monoclinic Zr$_{2}$GeSi$_{3}$N$_{8}$ [Pm, monoclinic] by DFT-PBEsol (remark: doubtful: the cell and its end members may not have kept one structure) => energy of mixing from Ge3Si3N8 and Zr3Si3N8 in the Pm structure -10.22 meV/atom
spinel CuRh2S4 [Fd-3m] by DFT-r2SCAN (remark: doubtful: it includes the strain energy of another functional's geometry) => energy of formation -0.58 eV per atom
orthorhombic Cu$_{2}$GeSe$_{3}$(100), 6.0 Å thin film by DFT-PBEsol => density of states within about 0.2 eV of the Fermi level 0.399 states/eV per atom
orthorhombic GaLaO$_{3}$ [Imma, orthorhombic], neutral La vacancy (VLa), relative to the pure elements, supercell of 30 atoms by SevenNet-0 (machine-learned potential) => defect formation energy 12.25 eV
MoSTe, freestanding sheet by DFT-HSE06 (remark: doubtful) => ionization potential 4.76 eV
trigonal NbTa$_{2}$C$_{3}$ [P$\bar{3}$m1, trigonal] by DFT-r2SCAN => density of states within about 0.2 eV of the Fermi level 0.292 states/eV per atom
PbGe [F-43m], (110) surface, 13.7 Å film by DFT-r2SCAN => work function 4.49 eV
Pt4GeSi [Cmmm], In substituting for Ge, 1 in 4 by DFT-r2SCAN => lattice constant a 5.660 Å, lattice constant b 6.070 Å, lattice constant c 5.715 Å, mean distance from the doped site to its 8 nearest neighbours 2.651 Å, change in volume per atom 2.067 %
monoclinic NbTaAsP [Pc, monoclinic] by SCAN => computed band gap 0.00 eV
orthorhombic PbSn$_{3}$SSe$_{2}$Te [Pmmm, orthorhombic] by LAK => volume 30.4 Å³ per atom
NiAl [R-3m], (10-10) surface, 4.7 Å film by DFT-PBEsol => density of states within about 0.2 eV of the Fermi level 0.619 states/eV per atom
orthorhombic Al$_{2}$CuNi(100) [Imm2, orthorhombic], 8.2 Å thin film by DFT-PBE => work function 4.32 eV
orthorhombic W$_{3}$Ta(010) [Cmmm, orthorhombic], 9.0 Å thin film by DFT-PBEsol => mean distance to the nearest neighbour 2.704 Å, distance between the film's outermost nuclei 6.880 Å, shortest distance between two atoms 2.674 Å
monoclinic Ti$_{2}$N$_{2}$O [Cc, monoclinic] by PBE+U => hole mass (harmonic mean over directions) 1.307 m_e
trigonal AlGa$_{2}$PAs$_{2}$(11$\bar{2}$0) [P3m1, trigonal], 5.9 Å thin film by PBE+D3(BJ) (remark: doubtful: it includes the strain energy of another functional's geometry) => surface energy 0.95 J/m²
cubic RuAl$_{2}$(111) [Fm$\bar{3}$m, cubic], 13.3 Å thin film by DFT (LDA) => work function 4.71 eV
trigonal Ge$_{3}$C [P3m1, trigonal], substitutional Si on the Ge site (SiGe) (site 6 of 6), 1 of 24 replaced by PET-MAD-S 1.6 (machine-learned potential) => substitution energy -0.18 eV
rock-salt SrSe(110), 19.7 Å thin film by DFT-PBEsol => mean distance to the nearest neighbour 3.053 Å, distance between the film's outermost nuclei 17.56 Å, shortest distance between two atoms 2.978 Å
orthorhombic MoB$_{4}$ [Immm, orthorhombic], neutral F interstitial (F$_\text{i}$), 25-atom host supercell by DFT-PBE => largest shift of a host atom 0.802 Å
D019 Co$_{3}$Nb by PET-OMat-S (machine-learned potential) => volume 12.1 Å³ per atom
Li2HfO3 [C2/c] by WC (remark: doubtful: it includes the strain energy of another functional's geometry) => energy of formation -2.83 eV per atom [experimental value: formation enthalpy = -1774 kJ/mol (monoclinic, 298 K)]
Mg2HfGeO6 [Cm] by DFT-PBEsol => volume 10.9 Å³ per atom
3R-MoTe$_{2}$ [R3m, rhombohedral], freestanding sheet, 2 ML by DFT-r2SCAN (remark: doubtful) => ionization potential 4.95 eV [experimental value: MoTe2 (P63/mmc): ionisation energy = 4.9 eV ((0001) face, photoemission)]
cubic HfSrO$_{3}$ [Pm$\bar{3}$m, cubic] by DFT-HSE06 => computed widest gap near the Fermi level 5.197 eV, computed gap between filled and empty levels 5.197 eV [experimental value: band gap = 6.1 eV (cubic perovskite)]